Simulation summary

crystal  space group  system  method  remark  result
europium-doped HfO2, monoclinic P21/c polymorph, 6.25% cation-site substitution, 1.56% of O sites vacant as compensation  -  0 GPa, Hf30Eu2O63 quasirandom supercell, single configuration  r²SCAN+rVV10  -  mean qB(Eu) 2.20 e; mean qB(Hf) 2.72 e; mean qB(O) -1.36 e
the aqueous cleavage of the Si-N bond of Si(NH2)3-NHSi(CH3)3 (a cluster model of SiCN) by acid hydrolysis with H3O⁺  -  3 further explicit waters, etchant at 1 mol/L, associative path  ωB97M-V/SMD//B3LYP-D4  this method missed its lab check; the vibrations don't confirm a saddle  electronic energy of the sixth transition state relative to the separated reactants (Si-N breaks) -110.4 kJ/mol
amorphous Ga2O3 (a-Ga2O3)  -  O atom (bonded to 3 Ga; 3.34 Å from the defect) at interstitial H (charge -1; as a hydroxyl; nearest metals Ga at 2.6 Å, Ga at 2.6 Å, Ga at 2.8 Å, Ga at 2.8 Å and Ga at 2.9 Å)  r²SCAN  such values missed their lab check; a learned potential made the glass; metals trap two of the electrons, and in HSE06 such forms are almost never as stable as charge +1  electric quadrupole coupling constant C_Q of the O-17 nucleus 4.52 MHz; quadrupole asymmetry parameter η 0.86
α-Al2O3(0001) (hydroxylated, 15.3 μ-OH/nm²)  -  ordered monolayer of the silanetriol C11H26O3Si (O-H* + R-Si(OH)3 → O-Si(OH)2R* + H2O, R = undecyl), 5.11 molecules/nm², 1 per cell  rev-vdW-DF2  this kind of calculation missed its lab check; such tilts were far too large; the silanes aren't cross-linked  tail-group tilt (from surface normal) 10 °
YTe3  Cmcm  r2SCAN structure, axes a < c < b  r²SCAN + Boltzmann transport with a constant mean free path  this method missed its lab check; without dispersion, so weakly bound layers or chains may lie too far apart; so anisotropic that a polycrystal's value can lie far from the mean; numerically unsure, as it hardly conducts in one direction  weak-field ordinary Hall coefficient at 295 K with the magnetic field along the a axis -1.74 ×10⁻¹⁰ m³/C; ordinary RH at 295 K (H ∥ b, low-field limit, negative if electron-like) 0.019 ×10⁻¹⁰ m³/C; weak-field ordinary Hall constant at 295 K for a c-axis field (positive if hole-like) -8.04 ×10⁻¹⁰ m³/C; ordinary RH at 295 K (low-field limit, directional average, negative if electron-like) -3.25 ×10⁻¹⁰ m³/C
gaseous SFCl  -  name: chlorofluorosulfur  B2GP-PLYP-D3(BJ)//ωB97X-D3(BJ)  -  first adiabatic ionization energy 9.60 eV; adiabatic EA 1.88 eV
amorphous HfO2 on amorphous Al2O3  -  O vacancy (charge 0; 1.0 Å into the amorphous Al2O3 from the interface; nearest its centre are Al at 1.5 Å, Al at 1.7 Å and Hf at 2.0 Å) in a stack  PBEsol on HSE06 geometries  atoms' shifts narrowly missed their lab check; one small model of the interface  defect-induced O 1s BE shift without final-state effects (one atom 2.7 Å from the defect center, lower signed value of the 2 site types there) -0.40 eV; defect-induced O 1s core-level binding energy shift (initial-state approximation, single atom at 2.7 Å from the defect centre, higher-valued of 2 groups there) -0.02 eV; defect-induced initial-state O 1s core-level shift for one atom 2.8 Å from the defect center 0.05 eV; defect-induced O 1s BE shift without final-state effects (one atom 2.9 Å from the defect center, lower signed value of the 2 site types there) -0.23 eV; defect-induced O 1s core-level binding energy shift (initial-state approximation, single atom at 2.9 Å from the defect centre, higher-valued of 2 groups there) -0.15 eV; defect-induced initial-state Al 2p core-level shift for one atom 3.3 Å from the defect center -0.05 eV
clean (110) surface of NiAl  -  O atom (bonded to 2 Al and Ni of the surface; one of 2 alike) of reacted O2 (split into 2 × O (on Al and Ni)), coverage = 1.08/nm2  PBEsol ΔSCF on r²SCAN+rVV10 geometries  not checked against measurements; other products may be lower  ΔBE(O 1s) vs. O bonded to 2 H in gas-phase H2O, after adding the work function Φ of the adsorbate-free surface -5.16 eV
adsorbed cyclo[C(CH2CH3)(SiI)CHCHCHCH] on the Si-terminated CoSi2(111) surface  -  -  r²SCAN+rVV10//rev-vdW-DF2  the same calculation in rev-vdW-DF2 missed its lab check  formation energy with CH4(g), SiH4(g), HI(g) and H2(g) as reference species 5.62 eV
reactant complex of the gas-phase reaction Hf(CH3O)3Cp + SiH(NH2)3 → HfH(CH3O)2Cp + Si(NH2)3(OCH3)  -  singlet; second reactant: a molecular model of a hydride on nitride; surface modeled: silicon nitride  PBE0-D3(BJ)//ωB97X-D3(BJ)  not checked against measurements  enthalpy relative to the separated reactants at 298 K -39.8 kJ/mol
Pca2₁ HfO2 with Y on 12.5% and Nb on 12.5% of the cation sites  -  0 GPa, Hf24Y4Nb4O64 quasirandom supercell, single configuration  LDA  not checked against measurements  Hill average of the bulk modulus, KH 221 GPa; Hill shear modulus, GH 111 GPa
wurtzite GaN co-doped with Be on 4.17% of cation sites and O on 4.17% of anion sites  -  no applied stress, one quasirandom Ga46Be2N46O2 supercell, single-domain homogeneous reversal by way of the h-BN-type structure  LDA  the same calculation in r2SCAN+rVV10 missed its lab check; real films switch at far lower fields  forward-switching intrinsic Ec, from the steepest gradient of the energy–polarization path 38.0 MV/cm; intrinsic coercive field from max. dE/dP along the path, backward switching 37.9 MV/cm